Simulation summary

crystal, space group, case, functional, result
orthorhombic ordered Sn0.5Ge0.5O2, #65, -3% uniaxial strain along [001], PBE, E_strain 9.647 meV/atom; uniaxial stress (tension positive) -9.274 GPa
C, -, "free-standing 2D crystal, +2.4% biaxial strain in its plane", AIREBO (force field), E_strain 36.52 meV/atom; average in-plane stress (tensile positive) 8.996 N/m
Rb2ClBr, P4/mmm, +3% biaxial strain in the (001) plane, PBEsol, E_strain 8.012 meV/atom; average in-plane stress (σ_xx + σ_yy)/2 (tensile > 0) 1.270 GPa
cubic ordered Sn0.875Ge0.125, #215, -0.75% biaxial strain in the (110) plane, GFN1-xTB (tight binding), E_strain 1.029 meV/atom; average in-plane stress (σ_xx + σ_yy)/2 (tensile > 0) -0.655 GPa
monoclinic BaOSeZn, #6, -1.5% biaxial strain in the (001) plane, PBE, E_strain 2.049 meV/atom; average in-plane stress (σ_xx + σ_yy)/2 (tensile > 0) -0.958 GPa
monoclinic AgCrHfS4, #10, -0.8% uniaxial strain along [100], PET-OMat-S (machine-learned potential), E_strain 0.389 meV/atom; uniaxial stress (tension positive) -0.757 GPa
trigonal In8N5P3, #156, +3% biaxial strain in the (0001) plane, PBE, E_strain 14.57 meV/atom; average in-plane stress (σ_xx + σ_yy)/2 (tensile > 0) 3.898 GPa
GaAlB2N4, Cm, +3% uniaxial strain along [001], MACE-MPA-0 (machine-learned potential), E_strain 8.823 meV/atom; uniaxial stress (tension positive) 11.28 GPa
Al5PAs3Sb, Imm2, +1.2% biaxial strain in the (001) plane, PBE, E_strain 2.153 meV/atom; average in-plane stress (σ_xx + σ_yy)/2 (tensile > 0) 1.195 GPa
trigonal Al4SSe2Te, #143, +1% biaxial strain in the (0001) plane, PET-OMat-S+D3(BJ) (machine-learned potential), E_strain 1.630 meV/atom; average in-plane stress (σ_xx + σ_yy)/2 (tensile > 0) 1.020 GPa
monoclinic ordered Ga0.75Al0.25N, #6, "-3% biaxial strain in the (001) plane, other dimensions held", PBEsol, E_strain 31.27 meV/atom; average in-plane stress (σ_xx + σ_yy)/2 (tensile > 0) -15.74 GPa
monoclinic ordered Ga0.875Al0.125N, #8, -0.5% uniaxial strain along [010], GFN1-xTB (tight binding), E_strain 0.144 meV/atom; uniaxial stress (tension positive) -0.718 GPa